Task: estimate the r²SCAN result for the hcp Ru(0001) / about 7 Å of melt-quenched RuO₂ / hcp Ru(0001) junction (lowest total energy among 3 small samples, stack order bottom → top, close-packed rows aligned parallel) (remark: this method missed its lab check; a learned potential made the glass; the film has reacted with the leads).
Answer: minimum rigid work of separation over all cuts 2.57 J/m2, relaxed separation work at the cut weakest under rigid separation 1.78 J/m2, rigid-cut work of separation, lower Ru/RuO₂ 5.19 J/m2 and unrelaxed separation work between the RuO₂ and the overlying Ru 5.26 J/m2

Q: What does r2SCAN+rVV10 give for polar orthorhombic (Pca21) Hf₀.₅Zr₀.₅O₂ with La on 6.25% of the cation sites and Ta on 6.25% of the cation sites (single-domain (001) epitaxial film at -2% in-plane biaxial strain, single Hf₁₄Zr₁₄La₂Ta₂O₆₄ SQS, 1 ∥ long axis, 3 ∥ polarization defined relative to the fluorite phase) (remark: not checked against measurements)?
A: The elastic stiffness coefficient c11 (Voigt notation) is 431 GPa, the elastic stiffness coefficient c22 (Voigt notation) is 402 GPa, the elastic stiffness coefficient c33 (Voigt notation) is 403 GPa, the elastic stiffness coefficient c23 (Voigt notation) is 154 GPa, the elastic stiffness coefficient c13 (Voigt notation) is 144 GPa and the elastic stiffness coefficient c12 (Voigt notation) is 194 GPa.

Task: estimate the CCSD(T)//PBE0-D3(BJ) result for the gas-phase reaction BCl2(NHiPr) → BCl2(NH2) + propene (remark: not checked against measurements).
Answer: enthalpy of activation at 298 K (one step) 331.9 kJ mol⁻¹

Q: What does HSE06 on r2SCAN+rVV10 geometries give for P21/c ZrO₂ with 3.12% of the cations replaced by Sr, charge-balanced by O vacancies at 1.56% site concentration (lattice-matched to the polar phase's (001) plane under -3% biaxial strain, own minimum-energy orientation, cation disorder from a single Zr₃₁SrO₆₃ SQS) (remark: not checked against measurements)?
A: The offset of the highest occupied level from that of the polar Pca2_1 film, aligned at the anions is -0.11 eV and the lowest unoccupied level relative to that of the polar Pca21 film, aligned at the anions is -0.01 eV.

Task: estimate the r²SCAN result for a Zn atom (bonded to 5 O; to 4 O without the defect; 3.73 Å from the defect) at interstitial H (charge -1; as a hydroxyl; nearest metals Ga at 2.5 Å, Ga at 2.6 Å, In at 2.7 Å, In at 2.7 Å and In at 2.8 Å) in a-InGaZnO (In:Ga:Zn = 2:1:1) (remark: not checked against measurements; a learned potential made the glass; metals trap two of the electrons, and in HSE06 such forms are almost never as stable as charge +1; includes a lasting rearrangement of the glass; without the cell's charged background, about 0.2 eV higher per unit of positive charge; with the core hole its sign may differ).
Answer: initial-state chemical shift of the Zn 1s binding energy from its mean in the defect-free film 0.03 eV and initial-state ΔBE(Zn 1s) vs. the same atom without the defect -0.13 eV

Q: What does r2SCAN+rVV10//rev-vdW-DF2 give for SiCl₄ adsorbed on the W(110) surface (remark: the same calculation in rev-vdW-DF2 missed its lab check on binding energies)?
A: The ΔG of adsorption at 200 °C and a pressure of 10 Pa, harmonic adsorbate model is 0.44 eV, the ΔG of adsorption at 300 °C and a pressure of 10 Pa, harmonic adsorbate model is 0.67 eV and the ΔG of adsorption at 400 °C and a pressure of 10 Pa, harmonic adsorbate model is 0.90 eV.

Task: estimate the HSE06 on r2SCAN geometries (VASP) result for Sn on Sb's site at the intrinsic stacking fault on (111) in AlSb (space group F-43m) (charge -1, relative to its site in the bulk on the polar fault's lower-energy side) (remark: not checked against measurements; uncertain by about 0.005 eV from the potential step across the fault).
Answer: E_site (hexagonal stacking, 0.5 Å from the fault midplane toward the anion face) 0.005 eV, site energy at 3.1 Å from the fault center toward the cation face (hexagonal stacking) 0.004 eV and segregation energy E_seg (negative if favorable) in locally cubic stacking, 4.0 Å from the fault center on the anion-face side 0.001 eV

Task: estimate the r2SCAN+rVV10 result for wurtzite Al₀.₆₇Sc₀.₃₃N doped with 8.33% La on the cation sites ((0001) layer biaxially strained by +2%, one Al₂₈Sc₁₆La₄N₄₈ quasirandom cell, no configurational averaging) (remark: this method missed its lab check).
Answer: ε_∞ perpendicular to c 5.48 and ε_∞,∥ 5.64

Task: estimate the LDA result for antipolar orthorhombic (Pbca) HfO2 with Y on 3.12% of the cation sites, Sc on 3.12% of the cation sites and compensating vacancies on 1.56% of the O sites (stress-free, one quasi-random Hf30YScO63 cell) (remark: not checked against measurements).
Answer: energy relative to the polar orthorhombic Pca2_1 phase -14.1 meV per formula unit

Q: What does r2SCAN+rVV10 give for layered hexagonal (held flat) AlN with Ti on 4.17% of the cation sites and C on 4.17% of the anion sites (stress-free, one quasi-random Al46Ti2C2N46 cell) (remark: not checked against measurements)?
A: The unit-cell edge length a is 3.302 Å and the unit-cell dimension along the c axis is 4.157 Å.

Q: What does harmonic transition-state theory on optB88-vdW//rev-vdW-DF2 give for the surface reaction CH₂CNHC_ads → CH₂CNC_ads + H_ads on single-crystal Rh(111) (remark: the same calculation in rev-vdW-DF2 missed its lab check on barriers)?
A: The 200 °C forward rate constant, log10(k/s⁻¹) is 0.5, the 300 °C forward rate constant, log10(k/s⁻¹) is 2.7, the 400 °C forward rate constant, log10(k/s⁻¹) is 4.3 and the log₁₀(k_−1/s⁻¹), reverse step, per site with θ = 1 for each reacting adsorbate, T = 300 °C is 1.4.

Q: What does ωB97X-D3(BJ) give for the reactant complex of the gas-phase reaction RuCp2 + SiH(OSiH3)3 → RuHCp + Si(OSiH3)3(cyclo[CHCHCHCHCH]) (singlet; second reactant: a molecular model of a hydride; surface modeled: silica)?
A: The entropy with respect to the infinitely separated reactants (298 K, 1 bar) is -182.2 J/(mol K), the Ru–Si distance for the extra bond between the two reactants is 2.33 Å, the Ru–Si Mayer BO (additional inter-reactant bond) is 0.71 and the net Hirshfeld charge on the first reactant moiety is 0.28 e.